First-principles data

a-InGaZnO₄ obtained at a quenching rate of 3 K ps⁻¹, O atom (bonded to 2 In, 1 Ga and 1 Zn; 3.24 Å from the defect) at an O vacancy holding one H (charge +1; as H on metal; the missing O was bonded to 3 In and 1 Zn; nearest metals Zn at 2.0 Å, In at 2.0 Å, In at 2.7 Å, In at 3.1 Å and Ga at 3.3 Å); r2SCAN (remark: such values missed their lab check; a learned potential made the glass); ¹⁷O quadrupolar coupling constant C_Q 1.56 MHz; EFG asymmetry parameter η 0.51